Simulation summary

An O atom (neighbours Zn at 1.95 Å (which has 4 O), Zn at 1.97 Å (4 O), In at 2.12 Å (6 O), In at 2.37 Å (6 O); 2.49 Å from the defect) at interstitial H (charge 0; as H on metal; nearest metals Zn at 1.8 Å, In at 2.4 Å, Zn at 2.6 Å, In at 2.7 Å and Zn at 2.8 Å) in amorphous InGaZnO4 of low density (5.24 g/cm³) was studied in r²SCAN (remark: a learned potential made the glass; the structure isn't a minimum in HSE06; this form is never the stable one in HSE06), where its s-like net spin within the atom's PAW radius equals 0.004 electrons and its on-site p spin magnetisation within the PAW radius equals 0.091 electrons.

An In atom (neighbours O at 2.11, 2.16, 2.17, 2.18 and 2.21 Å; H at 2.00 Å; nearest metal Ga at 3.06 Å; 1.97 Å from the defect) at an O vacancy holding one H (charge 0; as H on metal; the missing O was bonded to 2 In and 1 Ga; nearest metals Ga at 1.9 Å, In at 2.0 Å, In at 2.3 Å, Ga at 3.3 Å and Zn at 3.4 Å) in amorphous oxide with a metal composition of In:Ga:Zn = 3:2:1 was studied in r²SCAN (remark: a learned potential made the glass; it may ionize in a larger cell; this form is never the stable one in HSE06), where its s-like net spin within the atom's PAW radius equals 0.007 electrons, its on-site p spin magnetisation within the PAW radius equals 0.011 electrons and its d-orbital spin population in the atom's PAW sphere equals 0.005 electrons.